Q: What does r²SCAN give for Bi₂Ba₃ (P3̄m1, trigonal)?
A: The crystal density is 5.86 g/cm3, the decomposition energy (negative if stable) is 19 meV per atom and the cohesive energy per atom is 3.29 eV per atom.

Q: What does r²SCAN give for In₂PtAc (Cmcm, orthorhombic)?
A: The formation enthalpy is -0.85 eV per atom.

Task: estimate the r²SCAN result for a (101̄0) slab of hexagonal rhodium monoboride.
Answer: electron work function 4.37 eV

Task: estimate the r²SCAN+rVV10 result for Ba₂As (P3̄m1, trigonal).
Answer: net spin moment 0.00 μ_B/atom

Task: estimate the r²SCAN result for La₂Si₂Te (R3̄m, rhombohedral).
Answer: crystal density 5.77 g/cm3, decomposition energy (negative if stable) -55 meV per atom, cohesive energy per atom 5.11 eV per atom and total DOS at the Fermi energy 0.40 per eV per atom

Q: What does r²SCAN+rVV10 give for URbF₆ (Cmme, orthorhombic)?
A: The cell volume per atom is 17.3 A^3/atom.

Task: estimate the r²SCAN result for Al₃Rh₂Sc (P4/mmm, tetragonal).
Answer: cell volume per atom 15.1 A^3/atom

Q: What does r²SCAN give for MoNbLiO₆ (P4̄2₁m, tetragonal)?
A: The cell volume per atom is 11.2 A^3/atom.

Task: estimate the r²SCAN+rVV10 result for CdSi₄P₄Cl₂ (P6₃mc, hexagonal).
Answer: crystal density 2.95 g/cm3, decomposition energy (negative if stable) 25 meV per atom and cohesive energy per atom 3.89 eV per atom

Task: estimate the r²SCAN+rVV10 result for Hf₂NSe₂ (P3̄m1, trigonal).
Answer: cell volume per atom 18.7 A^3/atom

Q: What does r²SCAN give for LiCN (Pmmn)?
A: The computed lowest direct bandgap is 5.41 eV.

Q: What does r²SCAN give for TlFe2Se2 (Cmcm) (remark: the magnetic order is undecided)?
A: The net spin moment is 0.00 μ_B/atom.

Task: estimate the r²SCAN result for CrSbSe3 (Pnma).
Answer: crystal density 5.62 g/cm3, decomposition energy (negative if stable) -21 meV per atom and cohesive energy per atom 3.30 eV per atom

Q: What does GGA-PBE give for ReCr₃ (Pm3̄n, cubic)?
A: The crystal density is 11.20 g/cm3, the decomposition energy (negative if stable) is 53 meV per atom, the cohesive energy per atom is 5.00 eV per atom and the total DOS at the Fermi energy is 1.15 per eV per atom.

Task: estimate the GGA-PBE result for Al₃Pt₂Ca (P6/mmm, hexagonal).
Answer: formation enthalpy -0.86 eV per atom

Task: estimate the r²SCANh result for BGGS (P1, triclinic).
Answer: computed energy gap 3.85 eV
Experiment gives BaGa2GeS6 (trigonal, R3) a band gap of 3.26 eV.

Task: estimate the r²SCAN result for Fe5Co3 (Im-3m).
Answer: net spin moment 2.38 μ_B/atom

Q: What does r²SCAN give for V2IrB2 (P4/mbm)?
A: The cell volume per atom is 10.3 A^3/atom.

Task: estimate the r²SCAN+U result for ScFeAs₂O₈ (P2/m, monoclinic).
Answer: formation enthalpy -1.95 eV per atom

Task: estimate the r²SCAN+rVV10 result for CsAlTi2O6 (P-1).
Answer: formation enthalpy -3.20 eV per atom

Q: What does r²SCAN give for VLi₇O₄F₄ (F4̄3m, cubic)?
A: The computed lowest direct bandgap is 4.72 eV.

Task: estimate the RPBE result for LiCuO2 (C2/m) (compare: structure).
Answer: volume calculated with the RPBE functional 10.36 A^3/atom and E_form (GGA-RPBE) -0.969 eV per atom

Q: What does r²SCAN+U give for Cr₄Mn₃LaO₁₂ (C2/c, monoclinic)?
A: The computed energy gap is 0.65 eV.

Q: What does PBE+U give for BaCoF4 (I41/a)?
A: The largest local moment is 2.53 μB, the saturation magnetic polarisation Js is 0.00 T and the energy of the lowest non-ferromagnetic order relative to the ferromagnetic state is -1 meV per magnetic atom.
In the lab, BaCoF4 (phase not stated) shows an ordered moment of 3.4 μB (for Co, 4.7 K, neutron diffraction).